DFT results

| formula | symmetry | system | method | remark | result |
|---|---|---|---|---|---|
| WMoSi4 | C2/m | - | SevenNet-0 (machine-learned potential) | without LO-TO splitting | highest optical phonon frequency at Γ 343 cm-1 |
| Cd3S2Se | Cm | As substituting for Se (site 1 of 2), 1 in 6 | DFT-PBE | doubtful: it includes the strain energy of another functional's geometry | substitution energy E_sub 2.09 eV |
| Ta2TiHfSi8 | Pm, no. 6 | - | DFT-r2SCAN | - | average DOS within approximately ±0.4 eV of the Fermi level 0.383 states/eV per atom |
| TiSiC2 | P3m1, no. 156 | neutral carbon vacancy (V_C) (site 2 of 6), 36-atom cell, from the pure elements | DFT-r2SCAN | - | E_f 1.51 eV |
| ZnMgGe2O6 | R3, no. 146 | - | DFT-PBEsol | - | electron effective mass 0.28 m0 |
| 2H AlCu3 martensite(100) slab | - | 6.4 Å film | DFT (LDA) | - | WF 4.88 eV |
| Ga2MnS4 | - | substitutional copper impurity at the manganese site (Cu_Mn) in a sheet, 1 in 4 | DFT-PBE | - | average DOS within approximately ±0.4 eV of the Fermi level 0.292 states/eV per atom; spin polarization near the Fermi level 34.12 %; total spin moment per cell 12.85 μ_B; max. atomic spin moment ms 3.718 μ_B |
| CoSO | P3m1, no. 156 | 2D sheet, 3 layers | PBE+D3(BJ) | - | mean distance to the closest neighbouring atom 2.026 Å; separation of the outermost nuclei along the surface normal 11.29 Å; mean interlayer distance 4.547 Å |
| orthorhombic PdSe2(100) slab | - | 6.3 Å film | DFT-PBEsol | doubtful: it includes the strain energy of another functional's geometry | E_surf 0.50 J/m^2 |
| Ag2Mg3Te4 | P-43m, no. 215 | substitutional selenium impurity at the tellurium site (Se_Te), 1 in 16 | DFT-PBEsol | - | substitution energy E_sub -0.53 eV |
| HfSTe | P63mc, no. 186 | 2D sheet, 1 layer | PBE+D3(BJ) | - | mean distance to the closest neighbouring atom 2.668 Å; separation of the outermost nuclei along the surface normal 3.405 Å; a 3.673 Å |
| YKOS | Pmm2, no. 25 | neutral yttrium antisite on the potassium site (Y_K), 32-atom cell, from the pure elements | vdW-DF-cx | doubtful: it includes the strain energy of another functional's geometry | E_f -0.06 eV |
| Ga3InSe3S | P3m1, no. 156 | neutral gallium antisite on the indium site (Ga_In), 32-atom cell, from the pure elements | PET-OMat-S+D3(BJ) (machine-learned potential) | - | E_f -0.31 eV |
| ScCu3In2O6 | C2/m | - | SevenNet-0 (machine-learned potential) | - | E_f -1.58 eV atom⁻¹ |
| reidite (ZrSiO4) | - | (001) facet, 13.3 Å film | DFT-PBE | - | computed lowest direct band-gap energy E_dir 4.099 eV |
| Hf2ZrSr3O9 | Cmmm, no. 65 | - | DFT-PBEsol | doubtful | directional harmonic mean hole mass ⟨1/mh*⟩⁻¹ 1.218 m0 |